With r2SCAN on rescaled PBEsol geometries, we obtain for a free-standing 1.8 nm thick (110) film of Pt (Fm3̄m, no. 225) ([11̄0] transport, 13 ML slab, 300 K) (remark: not checked against measurements) a ballistic Landauer conductance per width of 42.1 G₀/nm, a Sharvin conductance per unit cross section G_Sh/A of 1.80 ×10¹⁵ S/m², a Sharvin conductance per unit area relative to the bulk value of 0.885 and a ratio of electrical conductivity to that of the bulk for a common constant relaxation time of 0.765.

Calculations on an O vacancy near the interface of Al2O3 on cation-terminated In0.5Ga0.5As(001) (0.0 Å into the amorphous Al2O3 from interface 2, the lower cation-terminated (001) face of In0.5Ga0.5As against Al2O3, at a site bonded to 1 Al + 1 Ga + 1 In) with DFT (r2SCAN) (remark: one site in one model; shallow levels aren't counted; a lower structure may be missing) yield a thermodynamically stable charge state for all Fermi levels in the In₀.₅Ga₀.₅As gap of 2 e.